Simulation summary

[RPBE//r2SCAN+rVV10] bare Cu(111), inhibitor layer of trimethoxy(phenyl)silane (bound by SiPh(OMe)3 → SiC9H13O3* + ½ H2), 1.48 nm² cell (remark: r2SCAN+rVV10 missed its lab check on layers' densities and losses; the full layer is unfavourable at 200 °C and 100 Pa; this layer may not form): reaction energy per added molecule (from 1.3 to 2 per nm²) = 2.43 eV, reaction energy per added molecule (from 2 to 2.7 per nm²) = 2.58 eV
[rev-vdW-DF2//r2SCAN+rVV10] clean Mo(110), inhibitor layer of trimethoxy(propyl)silane (bound by Si(nPr)(OMe)3 → SiC5H13O2* + CH2O* + ½ H2), 1.54 nm² cell (remark: r2SCAN+rVV10 missed its lab check on layers' densities and losses; the first product reacted further): reaction energy per added molecule (from 0 to 0.7 per nm²) = -2.66 eV, reaction energy per added molecule (from 0.7 to 1.3 per nm²) = -2.41 eV, reaction energy per added molecule (from 1.3 to 2 per nm²) = -1.20 eV
[optB88-vdW//r2SCAN+rVV10] amorphous Al2O3 surface with an OH density of 7.2 nm⁻², inhibitor layer of methanesulfonic acid (bound by MeSO3H + OH* → CH3SO3* + H2O), 1.11 nm² cell (remark: r2SCAN+rVV10 missed its lab check on layers' densities and losses; one patch of a glass that a learned potential made; the slab has a lower form): reaction energy per added molecule (from 0 to 0.9 per nm²) = -1.31 eV, reaction energy per added molecule (from 0.9 to 1.8 per nm²) = -1.28 eV, reaction energy per added molecule (from 1.8 to 2.7 per nm²) = -0.76 eV, reaction energy per added molecule (from 2.7 to 3.6 per nm²) = -0.71 eV, reaction energy per added molecule (from 3.6 to 4.5 per nm²) = 0.17 eV
[optB88-vdW//r2SCAN+rVV10] amorphous SiO2 surface with an OH density of 4.1 nm⁻², inhibitor layer of (tert-butyl)(dimethylamino)dimethylsilane (bound by SiMe2(tBu)(NMe2) + H* → SiC6H15* + C2H7N), 1.45 nm² cell (remark: r2SCAN+rVV10 missed its lab check on layers' densities and losses; one patch of a glass that a learned potential made; the slab has a lower form): reaction energy per added molecule (from 0 to 0.7 per nm²) = -1.30 eV, reaction energy per added molecule (from 0.7 to 1.4 per nm²) = -1.16 eV, reaction energy per added molecule (from 1.4 to 2.1 per nm²) = -0.95 eV, reaction energy per added molecule (from 2.1 to 2.8 per nm²) = -0.22 eV
[r2SCAN+rVV10 on rev-vdW-DF2 geometries] clean (001) surface of monoclinic HfO2, ordered monolayer of the carboxylic acid C3H6O2 (R-COOH → RCOO* + H*, R = ethyl, H* on a surface anion) (remark: not checked against measurements; a small difference, which magnifies errors; at one density or more, includes a rearrangement of the surface): reaction energy per added molecule (on going from 2.53 to 3.79 per nm², negative if favourable) = -2.1 eV
[RPBE//r2SCAN+rVV10] clean W(110), inhibitor layer of CF3COOH (bound by CF3COOH → C2OF3* + O* + ½ H2), 1.48 nm² cell (remark: r2SCAN+rVV10 missed its lab check on layers' densities and losses; the first product reacted further): reaction energy per added molecule (from 0 to 0.7 per nm²) = -2.71 eV, reaction energy per added molecule (from 0.7 to 1.3 per nm²) = -2.81 eV, reaction energy per added molecule (from 1.3 to 2 per nm²) = -2.52 eV, reaction energy per added molecule (from 2 to 2.7 per nm²) = -1.64 eV, reaction energy per added molecule (from 2.7 to 3.4 per nm²) = -1.54 eV, reaction energy per added molecule (from 3.4 to 4 per nm²) = -0.14 eV
[r2SCAN+rVV10 on rev-vdW-DF2 geometries] bare monoclinic WO3(001), ordered monolayer of the carboxylic acid C9H18O2 (R-COOH → RCOO* + H*, R = octyl, H* on a surface anion) (remark: not checked against measurements; a small difference, which magnifies errors; at one density or more, protons moved, so the layer isn't quite the equation's product): reaction energy per added molecule (on going from 1.84 to 3.69 per nm², negative if favourable) = -2.1 eV
[rev-vdW-DF2//r2SCAN+rVV10] clean Ru(0001), inhibitor layer of butylphosphonic acid (bound by BuPO3H2 → PC4H10O3* + ½ H2), 1.57 nm² cell (remark: r2SCAN+rVV10 missed its lab check on layers' densities and losses): reaction energy per added molecule (from 3.8 to 4.4 per nm²) = -2.03 eV, reaction energy per added molecule (from 4.4 to 5.1 per nm²) = -1.27 eV, reaction energy per added molecule (from 5.1 to 5.7 per nm²) = -0.77 eV, reaction energy per added molecule (from 5.7 to 6.3 per nm²) = 3.61 eV